{"formula": "C vacancy near the interface of nitrided SiO₂ on the polar faces of 4H-SiC", "case": "3.2 Å into the 4H-SiC from interface 2, the C face, (000-1), of 4H-SiC against nitrided SiO2, at a site bonded to 4 Si", "xc": "HSE06", "remark": "one site in one model; includes a wider rearrangement of the stack; the carrier is trapped on other atoms nearby; involves a charge that breaks a bond of the interface's own; not converged with the cell's size; this method missed its lab check", "transition level above valence band of 4H-SiC (+2/+1) [eV]": 1.16, "transition level below conduction band of 4H-SiC (+2/+1) [eV]": 1.97, "transition level above valence band of amorphous SiO2 (+2/+1) [eV]": 3.47, "transition level below conduction band of amorphous SiO2 (+2/+1) [eV]": 4.00}